ωB97M-V//ωB97X-D3(BJ) predicts that the gas-phase dissociation Al(nPr)Cl → Al(nPr) + Cl (remark: not checked against measurements) has a BDE at 0 K of 3.61 eV.
B2GP-PLYP-D3(BJ)//ωB97X-D3(BJ) predicts that the reaction ZrF<sub>2</sub>(OH)(g) → ZrF(OH)(g) + F(g) (remark: not checked against measurements; a ground state's spin is unsure) has a BDE at 0 K of 6.95 eV.
PBE0-D3(BJ)//ωB97X-D3(BJ) gives the gas-phase dissociation SiF2(SMe) → SiF2 + SMe (remark: not checked against measurements) a BDE at 0 K of 1.80 eV.
r2SCAN-D4//ωB97X-D3(BJ) predicts that the reaction SiHClI(g) → SiHI(g) + Cl(g) (remark: not checked against measurements) has a BDE at 0 K of 3.62 eV.
ωB97M-V//ωB97X-D3(BJ) gives the gas-phase dissociation GeHF → GeF + H (remark: not checked against measurements) a BDE at 0 K of 2.81 eV.
ωB97M-V//ωB97X-D3(BJ) gives the gas-phase dissociation SiMe3(iPr) → SiMe3 + iPr (remark: not checked against measurements) a BDE at 0 K of 3.68 eV.
B2GP-PLYP-D3(BJ)//ωB97X-D3(BJ) predicts that the reaction VI<sub>2</sub>(g) → VI(g) + I(g) (remark: not checked against measurements) has a BDE at 0 K of 3.39 eV.
ωB97M-V//ωB97X-D3(BJ) gives the gas-phase dissociation CrF4 → CrF3 + F (remark: not checked against measurements) a BDE at 0 K of 3.70 eV.
B2GP-PLYP-D3(BJ)//ωB97X-D3(BJ) gives the gas-phase dissociation GeF4(PMe3) → GeF3(PMe3) + F (remark: not checked against measurements) a BDE at 0 K of 5.23 eV.
B2GP-PLYP-D3(BJ)//ωB97X-D3(BJ) predicts that the gas-phase dissociation TaF5(py) → TaF5 + pyridine (py: pyridine) (remark: not checked against measurements) has a BDE at 0 K of 1.55 eV.
ωB97M-V//ωB97X-D3(BJ) predicts that the gas-phase dissociation GaMe3(SMe2) → GaMe2(SMe2) + CH3 (remark: not checked against measurements) has a BDE at 0 K of 3.30 eV.
r2SCAN-D4//ωB97X-D3(BJ) predicts that the gas-phase dissociation C6F14 → n-C4F9 + C2F5 (parent molecule: perfluorohexane) (remark: not checked against measurements) has a BDE at 0 K of 3.32 eV.
PBE0-D3(BJ)//ωB97X-D3(BJ) gives the reaction CF<sub>3</sub>CF<sub>2</sub>CH<sub>3</sub>(g) → CH<sub>3</sub>CFCF<sub>3</sub>(g) + F(g) (parent molecule: 1,1,1,2,2-pentafluoropropane) (remark: not checked against measurements) a BDE at 0 K of 4.89 eV.
B2GP-PLYP-D3(BJ)//ωB97X-D3(BJ) gives ZrCl<sub>3</sub>(OCH<sub>2</sub>CF<sub>3</sub>)(g) dissociating to ZrCl<sub>3</sub>(g) and OCH<sub>2</sub>CF<sub>3</sub>(g) (remark: not checked against measurements) a BDE at 0 K of 5.12 eV.
B2GP-PLYP-D3(BJ)//ωB97X-D3(BJ) predicts that the gas-phase dissociation Nb(NtBu)Cl3 → Nb(NtBu)Cl2 + Cl (remark: not checked against measurements) has a BDE at 0 K of 4.70 eV.
ωB97M-V//ωB97X-D3(BJ) gives the gas-phase dissociation Zr(NH2) → Zr + NH2 (remark: not checked against measurements; a ground state's spin is unsure; an atom's spin-orbit lowering may be too small) a BDE at 0 K of 3.96 eV.
B2GP-PLYP-D3(BJ)//ωB97X-D3(BJ) predicts that the gas-phase dissociation MoCl3(NCMe) → MoCl3 + MeCN (NCMe: acetonitrile) (remark: not checked against measurements) has a BDE at 0 K of 0.82 eV.
PBE0-D3(BJ)//ωB97X-D3(BJ) predicts that the gas-phase dissociation InCl2(Me-amd) → InCl(Me-amd) + Cl (Me-amd: N,N'-dimethylacetamidinato) (remark: not checked against measurements) has a BDE at 0 K of 3.99 eV.
CCSD(T)//ωB97X-D3(BJ) gives the reaction Mo(O)H<sub>2</sub>(g) → MoH<sub>2</sub>(g) + O(g) (remark: not checked against measurements; some of this molecule's thresholds have a large triples correction) a BDE at 0 K of 6.57 eV.
B2GP-PLYP-D3(BJ)//ωB97X-D3(BJ) gives the gas-phase dissociation SiH(OH)3 → SiH(OH)2 + OH (remark: not checked against measurements) a BDE at 0 K of 5.74 eV.
ωB97M-V//ωB97X-D3(BJ) gives the reaction SnH<sub>2</sub>F(g) → SnH<sub>2</sub>(g) + F(g) (remark: not checked against measurements) a BDE at 0 K of 3.87 eV.
r2SCAN-D4//ωB97X-D3(BJ) predicts that the gas-phase dissociation IrCp(CO)(NH3) → IrCp(NH3) + CO (remark: not checked against measurements) has a BDE at 0 K of 3.14 eV.
PBE0-D3(BJ)//ωB97X-D3(BJ) predicts that the gas-phase dissociation Al(SiMe3)Cl → AlCl + SiMe3 (remark: not checked against measurements) has a BDE at 0 K of 1.21 eV.
r2SCAN-D4//ωB97X-D3(BJ) gives the reaction AsH(SiH<sub>3</sub>)(g) → As(SiH<sub>3</sub>)(g) + H(g) (remark: not checked against measurements) a BDE at 0 K of 2.92 eV.
ωB97M-V//ωB97X-D3(BJ) gives the gas-phase dissociation SnCl4(PH3) → SnCl4 + PH3 (remark: not checked against measurements) a BDE at 0 K of 0.05 eV.
B2GP-PLYP-D3(BJ)//ωB97X-D3(BJ) gives the gas-phase dissociation GaMe(OtBu) → Ga(OtBu) + CH3 (remark: not checked against measurements) a BDE at 0 K of 0.86 eV.
B2GP-PLYP-D3(BJ)//ωB97X-D3(BJ) predicts that the gas-phase diatomic ZnCl dissociating to Zn + Cl (remark: not checked against measurements) has a BDE at 0 K of 2.10 eV.
PBE0-D3(BJ)//ωB97X-D3(BJ) predicts that the gas-phase dissociation Zr(NEt2)4 → Zr(NEt2)3 + NEt2 (remark: not checked against measurements) has a BDE at 0 K of 3.64 eV.
PBE0-D3(BJ)//ωB97X-D3(BJ) gives the gas-phase dissociation Re(NMe2) → Re + NMe2 (remark: not checked against measurements) a BDE at 0 K of 2.30 eV.
B2GP-PLYP-D3(BJ)//ωB97X-D3(BJ) predicts that the reaction SnF<sub>3</sub>Br(g) → SnF<sub>3</sub>(g) + Br(g) (remark: not checked against measurements) has a BDE at 0 K of 3.04 eV.
B2GP-PLYP-D3(BJ)//ωB97X-D3(BJ) predicts that the gas-phase dissociation SnMe3Cl → SnMe3 + Cl (remark: not checked against measurements) has a BDE at 0 K of 4.24 eV.
r2SCAN-D4//ωB97X-D3(BJ) gives the gas-phase dissociation SiPhF2 → SiF2 + Ph (remark: not checked against measurements) a BDE at 0 K of 2.32 eV.